Simulation summary

We ran DFT (PBEsol) on a La3BiSe2(10-10) slab (P-3m1) (15.2 Å thick film) and found that its workfunction is 3.05 eV.

When an Y3Cu(110) slab (P4/mmm) (12.2 Å thick film) is calculated with hybrid DFT (HSE06), the workfunction is 2.85 eV.

We ran WC on a ScZrSi(100) slab (P4/nmm) (12.0 Å thick film) and found that its workfunction is 2.75 eV.

When a Rb4PtAs2(11-20) slab (R-3m) (8.7 Å thick film) is calculated with DFT (r2SCAN), the workfunction is 2.28 eV.

We ran rev-vdW-DF2 on an Al2B3As3Sb2(010) slab (Imm2) (5.6 Å thick film) (remark: doubtful: the cells may differ in a second way, such as a distortion that only some of them made, so their differences needn't come from the stated change) and found that its workfunction is 4.71 eV.

When a (100) film of MgRuGa (about 10 Å thick (on the ordered crystal's own axes)) is calculated with DFT (PBEsol), the workfunction is 4.26 eV.

We ran DFT (r2SCAN) on a Ca3Zn2Ge4(010) slab (C2/m) (8.4 Å thick film) and found that its workfunction is 3.42 eV.

When a thin film exposing the (110) face of TiNbO4 (~7 Å thick ({100} of the parent tetragonal lattice), outermost O replaced by Se) is calculated with hybrid DFT (HSE06), the workfunction is 5.22 eV.

When a Fe4CoGa2(0001) slab (R-3m) (11.6 Å thick film) is calculated with hybrid DFT (HSE06) (remark: doubtful), the workfunction is 3.92 eV.

When an AuIn2(311) slab (Fm-3m) (11.8 Å thick film) is calculated with DFT (LDA), the workfunction is 4.54 eV.

We ran DFT (PBEsol) on a thin film exposing the (0001) face of TaCo2Ni (thickness: approx. 12 Å, indexing: ordered cell, substitution: Ru for outermost Co) and found that its workfunction is 5.31 eV.

When a Hf3Ti2In(010) slab (Cmmm) (19.8 Å thick film) is calculated with SOGGA, the workfunction is 4.05 eV.

We ran DFT (PBEsol) on a Sc2Ru3Al(010) slab (Cmmm) (13.1 Å thick film) and found that its workfunction is 4.20 eV.

We ran DFT (LDA) on an IrAu2Zn5(100) slab (I4/mmm) (6.0 Å thick film) (remark: doubtful: the cells may differ in a second way, such as a distortion that only some of them made, so their differences needn't come from the stated change) and found that its workfunction is 4.26 eV.

We ran DFT (PBEsol) on a Ca2Pt2Ge(100) slab (Fdd2) (7.3 Å thick film) and found that its workfunction is 3.58 eV.

We ran hybrid DFT (HSE06) on a Sc3SiSe(100) slab (P2_1/m) (14.9 Å thick film) and found that its workfunction is 2.97 eV.

When an Au(0001) slab (R-3m) (14.3 Å thick film) is calculated with PBEsol+D3(BJ), the workfunction is 5.31 eV. Measurements on Au (phase not stated) find a work function of 5.1 eV (measured in UHV).

We ran hybrid DFT (HSE06) on a MgInBi(010) slab (Pnma) (10.0 Å thick film) and found that its workfunction is 3.78 eV.

When a LaNiCu2(001) slab (P-1) (6.0 Å thick film) is calculated with hybrid DFT (HSE06), the workfunction is 3.92 eV.

When a thin film exposing the (110) face of MgYPdAu (~12 Å thick, outermost Au replaced by Zn) is calculated with WC, the workfunction is 2.89 eV.

We ran DFT (PBEsol) on a Ru3B(110) slab (Cmcm) (10.6 Å thick film) and found that its workfunction is 4.57 eV.

When a Ba3Pd2Ge4(110) slab (C2/m) (7.9 Å thick film) is calculated with DFT (PBEsol), the workfunction is 3.16 eV.

We ran DFT (r2SCAN) on a HfV2B6(10-10) slab (P6/mmm) (9.1 Å thick film) and found that its workfunction is 5.37 eV.

When a RuRh2Ga3(101) slab (P4/mmm) (8.5 Å thick film) is calculated with HISS, the workfunction is 4.30 eV.